- orthorhombic MgIn$_{10}$Se$_{10}$S$_{6}$ (space group Pnnm, No. 58): r²SCAN+rVV10 density 5.31 g/cm³, energy above competing phases 27 meV/atom, cohesive energy 3.48 eV/atom
- trigonal NaLi$_{11}$Cu$_{5}$AuSn$_{6}$ (space group P3m1, No. 156): r²SCAN+rVV10 density 5.81 g/cm³, cohesive energy 3.01 eV/atom, states at Fermi level 0.266 per eV per atom
- trigonal Al$_{2}$Si$_{7}$C$_{7}$N$_{2}$ (space group P3m1, No. 156): r²SCAN+rVV10 density 3.24 g/cm³, energy above competing phases 27 meV/atom, cohesive energy 6.42 eV/atom
- NiAs-type nickel monosulfide: r2SCAN density 5.37 g/cm³, energy above competing phases -24 meV/atom, cohesive energy 4.29 eV/atom [experiment: density 5.5 g/cm³ (NiAs type); NiS (phase not stated): cohesive energy 797 kJ/mol (heats of formation)]
- triclinic Rb$_{4}$MgO$_{3}$ (space group P-1, No. 2): r²SCAN+rVV10 density 3.90 g/cm³, cohesive energy 3.26 eV/atom
- AlB2-type titanium diboride: revTPSS density 4.58 g/cm³, states at Fermi level 0.12 per eV per atom [experiment: density 4.52 g/cm³ (hexagonal, theoretical density)]
- CaLa4ThO8(NO3)2 (space group P-1): r2SCAN density 5.11 g/cm³, cohesive energy 6.00 eV/atom
- Er1 H5 Ru2 (space group Cmmm): r2SCAN density 8.73 g/cm³, energy above competing phases 187 meV/atom, states at Fermi level 0.32 per eV per atom
- rhombohedral AlGeTe (space group R-3m, No. 166): r²SCAN+rVV10 density 4.47 g/cm³, energy above competing phases -36 meV/atom, cohesive energy 3.77 eV/atom
- Ba4GeTe2 (space group I-42d): r²SCAN+rVV10 density 5.30 g/cm³, energy above competing phases 13 meV/atom, cohesive energy 4.03 eV/atom
- trigonal HfZrTlB$_{2}$ (space group P-3m1, No. 164): r2SCAN density 10.68 g/cm³, energy above competing phases 111 meV/atom, cohesive energy 5.92 eV/atom, states at Fermi level 0.38 per eV per atom
- Pb15TcO16 (space group I4mm): r2SCAN density 8.50 g/cm³, energy above competing phases 49 meV/atom, cohesive energy 4.14 eV/atom